Calculated properties

Calculations on the reaction of the F⁻ anion with the silicon nitride model compound Si(NH2)2(OH)-NH2 to break the Si–N bond under aqueous conditions (associative attack at 1 molar etchant, with 3 more water molecules included explicitly) with DLPNO-CCSD(T)/CBS//B3LYP-D4 plus ωB97M-V/SMD solvation (remark: this method missed its lab check) yield a Gibbs energy of the third intermediate relative to the separated reactants (adduct, 25 °C) of 37.1 kJ/mol.
Calculations on the reaction of Si(NH2)(OH)2-N(SiH3)2 (cluster model of silicon nitride) with HO2⁻ in water that cleaves the Si-N bond of the cluster while leaving the O-O bond of HO2⁻ intact (associative attack at 1 molar etchant, with 3 more water molecules included explicitly) with PBE0-D3(BJ)/SMD//B3LYP-D4 (remark: this method missed its lab check) yield a Gibbs energy of the third intermediate relative to the separated reactants (adduct, 25 °C) of 7.7 kJ/mol, a Gibbs energy of the fourth intermediate relative to the separated reactants (adduct, 25 °C) of 47.2 kJ/mol, a Gibbs energy of the fifth transition state relative to the separated reactants (Si-N breaks, 25 °C) of 49.5 kJ/mol and a Gibbs energy of the product complex relative to the separated reactants (25 °C) of -24.9 kJ/mol.
Calculations on HF2⁻-mediated Sc–O bond cleavage in the Sc(OH)2(H2O)-OSi(OH)3 cluster model of scandium silicate in aqueous solution (3 additional explicit waters, etchant concentration 1 mol/L, via initial coordination of the entering group to the metal) with LC-ωPBE-D3(BJ)/SMD//B3LYP-D4 (remark: this method missed its lab check; includes the metal's uptake of water; the metal may hold too few waters; forms with a further bridge, which can be much lower, were left out) yield a Gibbs energy of the third intermediate relative to the separated reactants (with the bond whole and a new group other than water on the metal, 25 °C) of -85.7 kJ/mol, a Gibbs energy of the fourth transition state relative to the separated reactants (Sc-O breaks, 25 °C) of -62.0 kJ/mol and a Gibbs energy of the product complex relative to the separated reactants (25 °C) of -87.4 kJ/mol.
Calculations on the aqueous cleavage of the Si-O bond of Si(OH)F2-OSi(OH)3 (a cluster model of SiO2) by F⁻ with NH4⁺ (3 further explicit waters, etchant at 1 mol/L, its parts already together, associative path) with ωB97M-V/SMD//B3LYP-D4 (remark: this method missed its lab check) yield a Gibbs energy of the third intermediate relative to the separated reactants (adduct, 25 °C) of 27.1 kJ/mol and a Gibbs energy of the product complex relative to the separated reactants (25 °C) of -16.9 kJ/mol.
With ωB97M-V/SMD//B3LYP-D4, we obtain for Si-N bond scission by aqueous H3PO4 in Si(NH2)2(OH)-NHSiH3 (a model cluster for Si3N4) (associative attack at 1 molar etchant, with 6 more water molecules included explicitly) (remark: this method missed its lab check) a Gibbs energy of the third intermediate relative to the separated reactants (adduct, 25 °C) of -40.8 kJ/mol, a Gibbs energy of the fourth transition state relative to the separated reactants (H transfer, 25 °C) of -36.3 kJ/mol, a Gibbs energy of the fourth intermediate relative to the separated reactants (adduct, 25 °C) of -40.0 kJ/mol, a Gibbs energy of the fifth transition state relative to the separated reactants (2 H transfers, 25 °C) of -28.7 kJ/mol, a Gibbs energy of the fifth intermediate relative to the separated reactants (adduct, 25 °C) of -73.5 kJ/mol and a Gibbs energy of the sixth transition state relative to the separated reactants (Si-N breaks, 25 °C) of -51.8 kJ/mol.
Calculations on the breaking of the Si-N bond by HF2⁻(aq) in SiN_x modeled as the cluster Si(NHSiH3)2(NH2)-NHSiH3 (associative attack at 1 molar etchant, with 3 more water molecules included explicitly) with PBE0-D3(BJ)/SMD//B3LYP-D4 (remark: this method missed its lab check) yield a Gibbs energy of the third intermediate relative to the separated reactants (adduct, 25 °C) of 45.6 kJ/mol and a Gibbs energy of the fourth intermediate relative to the separated reactants (adduct, 25 °C) of 15.8 kJ/mol.